Computed values

crystal	space group	system	theory	remark	result
Ti5CN4	No. 87	-	DFT-PBEsol	-	DOS near E_F (about ±0.2 eV) 0.372 states/eV per atom
PtCoGeSi	No. 26	under uniaxial strain of -3% in the [100] direction	revPBE	-	DOS near E_F (about ±0.2 eV) 0.306 states/eV per atom
ordered Ga0.5Al0.5Sb	No. 26	-	DFT-PBE	-	V/N 30.1 A^3/atom
ordered CdSe0.5Te0.5	No. 156	-	DFT-PBE	-	lowest optical phonon frequency at Γ (imaginary shown as negative) 30.72 cm⁻¹
WTiO4	No. 65	+2.4% uniaxial deformation along [001], cell otherwise fixed	DFT-PBE	-	calculated bandgap 0.00 eV
Li3Co2NiO6	C2/m	-1.6% biaxial strain in the (001) plane	DFT (LDA)	-	net magnetization 0.08 μB per atom
MgZn4CdTe6	C2	-	MACE-MPA-0 (machine-learned potential)	-	formation enthalpy -0.55 eV atom⁻¹
Li2Co3SbO8	No. 166	-	WC	doubtful: it includes the strain energy of another functional's geometry	formation enthalpy -1.44 eV atom⁻¹